DFT results

Crystal  Symmetry  System  Method  Result  experiment
CdSe  P42/mnm  -  MVS  strong optical absorption onset E_onset at 10 μm⁻¹ 3.544 eV; reflectance (589 nm) 18.42 %; RI at 589 nm 2.503; Im(ñ) at 589 nm 0.028; RI at 193 nm 2.214; Im(ñ) at 193 nm 1.346  CdSe (P63mc): refractive index 2.5 (single crystal, at 10000 nm)
CaH₄SeO₆  No. 15  -  TASK  strong optical absorption onset E_onset at 10 μm⁻¹ 6.886 eV; reflectance (589 nm) 4.825 %; RI at 589 nm 1.563; Im(ñ) at 589 nm 0.000; RI at 193 nm 1.851; Im(ñ) at 193 nm 0.047  -
tribarium silicate  No. 215  -  hybrid DFT (HSE06)  strong optical absorption onset E_onset at 10 μm⁻¹ 6.477 eV; reflectance (589 nm) 7.761 %; RI at 589 nm 1.772; Im(ñ) at 589 nm 0.000; RI at 193 nm 2.166; Im(ñ) at 193 nm 0.143  -
Be₂Si₂SbAs₃  No. 5  -  evGW@r²SCAN  strong optical absorption onset E_onset at 10 μm⁻¹ 2.933 eV; reflectance (589 nm) 31.15 %; RI at 589 nm 3.526; Im(ñ) at 589 nm 0.016; RI at 193 nm 1.855; Im(ñ) at 193 nm 2.982  -
La3AgO6  P2/m  -  HSE12  strong optical absorption onset E_onset at 10 μm⁻¹ 3.530 eV; reflectance (589 nm) 14.99 %; RI at 589 nm 2.263; Im(ñ) at 589 nm 0.000; RI at 193 nm 1.928; Im(ñ) at 193 nm 0.262  -
LiNbO3-type magnesium metatitanate  No. 161  -  DD-r²SCANH  strong optical absorption onset E_onset at 10 μm⁻¹ 5.897 eV; reflectance (589 nm) 12.00 %; RI at 589 nm 2.060; Im(ñ) at 589 nm 0.000; RI at 193 nm 3.112; Im(ñ) at 193 nm 1.018  MgTiO3 (geikielite (hexagonal), R-3): refractive index 2.19 (mean index)
Mg2SbAs3  Cmc21  -  DFT-PBEsol  strong optical absorption onset E_onset at 10 μm⁻¹ 1.220 eV; reflectance (589 nm) 32.86 %; RI at 589 nm 3.230; Im(ñ) at 589 nm 1.163; RI at 193 nm 1.331; Im(ñ) at 193 nm 2.327  -
AuAg₃Ca₂Si₂S₈  No. 3  -  hybrid DFT (HSE06)  strong optical absorption onset E_onset at 10 μm⁻¹ 3.447 eV; reflectance (589 nm) 20.22 %; RI at 589 nm 2.634; Im(ñ) at 589 nm 0.015; RI at 193 nm 2.427; Im(ñ) at 193 nm 1.591  -
AgTl₂KH₄  No. 44  -  LAK  strong optical absorption onset E_onset at 10 μm⁻¹ 2.472 eV; reflectance (589 nm) 27.05 %; RI at 589 nm 3.147; Im(ñ) at 589 nm 0.241; RI at 193 nm 1.223; Im(ñ) at 193 nm 1.216  -
ZnCdRb₂F₆  No. 225  point defect Hg_Cd, 1 in 4  DFT-PBEsol  strong optical absorption onset E_onset at 10 μm⁻¹ 4.482 eV; reflectance (589 nm) 5.803 %; RI at 589 nm 1.635; Im(ñ) at 589 nm 0.000; RI at 193 nm 1.513; Im(ñ) at 193 nm 0.209  -
monoclinic zirconium molybdate  No. 15  -  DFT-PBEsol  strong optical absorption onset E_onset at 10 μm⁻¹ 3.339 eV; reflectance (589 nm) 19.84 %; RI at 589 nm 2.607; Im(ñ) at 589 nm 0.000; RI at 193 nm 2.076  -
BeCd₄MgS₃Te₃  No. 8  -  DFT (r2SCAN)  strong optical absorption onset E_onset at 10 μm⁻¹ 3.128 eV; reflectance (589 nm) 22.05 %; RI at 589 nm 2.764; Im(ñ) at 589 nm 0.124; RI at 193 nm 1.968; Im(ñ) at 193 nm 2.022  -